Calculated properties

rev-vdW-DF2 predicts that MoOCl4 adsorbed on bare Ru(0001) (coverage 0.99 per nm², reacted: split into MoOCl (on Ru) and 3 × Cl (on Ru), 3 Mo-Cl bonds opened) (remark: the same calculation in r2SCAN+rVV10 missed its lab check) has a reactive adsorption energy relative to the gas-phase molecule (negative = exothermic) of -5.86 eV.